Computed values

rhombohedral O₁₁Ta₂W₂ in R-3m by r2SCAN+rVV10 => mean net atomic charge of Ta from Bader analysis 3.12 e, mean net atomic charge of W from Bader analysis 3.01 e, mean net atomic charge of O from Bader analysis -1.12 e
orthorhombic ordered Ta₁.₅Nb₁.₅Rh in Pmm2 by r²SCAN => mean net atomic charge of Ta from Bader analysis 0.56 e, mean net atomic charge of Nb from Bader analysis 0.65 e, mean net atomic charge of Rh from Bader analysis -1.82 e
rhombohedral Cs₄La₃PuTe₈ in R-3m by r2SCAN+rVV10 => mean net atomic charge of Cs from Bader analysis 0.76 e, mean net atomic charge of La from Bader analysis 1.76 e, mean net atomic charge of Pu from Bader analysis 1.64 e, mean net atomic charge of Te from Bader analysis -1.25 e
K2TlCeBr6 in P21/c by r2SCAN+U => mean net atomic charge of K from Bader analysis 0.87 e, mean net atomic charge of Tl from Bader analysis 0.70 e, mean net atomic charge of Ce from Bader analysis 1.99 e, mean net atomic charge of Br from Bader analysis -0.74 e
orthorhombic AuIn₂La in Cmcm by r²SCAN => mean net atomic charge of La from Bader analysis 1.44 e, mean net atomic charge of Au from Bader analysis -1.30 e, mean net atomic charge of In from Bader analysis -0.07 e
monoclinic Ca₄Pd₄Si₃ in C2/c by r²SCAN => mean net atomic charge of Ca from Bader analysis 1.38 e, mean net atomic charge of Pd from Bader analysis -1.12 e, mean net atomic charge of Si from Bader analysis -0.34 e
Rb3Sr2NpS6 in C2/m by r2SCAN+rVV10 => mean net atomic charge of Rb from Bader analysis 0.80 e, mean net atomic charge of Sr from Bader analysis 1.52 e, mean net atomic charge of Np from Bader analysis 2.08 e, mean net atomic charge of S from Bader analysis -1.26 e
orthorhombic Ba₃GaSb₃ in Cmce by r2SCAN+rVV10 => mean net atomic charge of Ba from Bader analysis 1.32 e, mean net atomic charge of Ga from Bader analysis 0.15 e, mean net atomic charge of Sb from Bader analysis -1.37 e
MgC2O4 in P21/c by r²SCAN => mean net atomic charge of Mg from Bader analysis 1.78 e, mean net atomic charge of C from Bader analysis 1.78 e, mean net atomic charge of O from Bader analysis -1.33 e
tetragonal Ba₈ISb₅ in I-4 by r2SCAN+rVV10 => mean net atomic charge of Ba from Bader analysis 1.27 e, mean net atomic charge of Sb from Bader analysis -1.86 e, mean net atomic charge of I from Bader analysis -0.87 e
orthorhombic FeGe₂Mg₂Ru in Ibam by r²SCAN => mean net atomic charge of Mg from Bader analysis 1.59 e, mean net atomic charge of Fe from Bader analysis 0.03 e, mean net atomic charge of Ru from Bader analysis -0.89 e, mean net atomic charge of Ge from Bader analysis -1.16 e
Ag6AlSb in P4/mmm by r²SCAN => mean net atomic charge of Ag from Bader analysis -0.16 e, mean net atomic charge of Al from Bader analysis 1.03 e, mean net atomic charge of Sb from Bader analysis -0.07 e
tetragonal ordered Ba₀.₂₅Sr₀.₇₅Cl₂ in I4/mmm by r2SCAN+rVV10 => mean net atomic charge of Ba from Bader analysis 1.61 e, mean net atomic charge of Sr from Bader analysis 1.66 e, mean net atomic charge of Cl from Bader analysis -0.82 e
C9H14O6 in P21 by r2SCAN+rVV10 => mean net atomic charge of C from Bader analysis 0.46 e, mean net atomic charge of H from Bader analysis 0.22 e, mean net atomic charge of O from Bader analysis -1.20 e
Ca3PdZn8 in R-3m by r²SCAN => mean net atomic charge of Ca from Bader analysis 1.34 e, mean net atomic charge of Pd from Bader analysis -1.16 e, mean net atomic charge of Zn from Bader analysis -0.36 e
Ba4Zn4N in I4/mmm by r²SCAN => mean net atomic charge of Ba from Bader analysis 1.14 e, mean net atomic charge of Zn from Bader analysis -0.72 e, mean net atomic charge of N from Bader analysis -1.69 e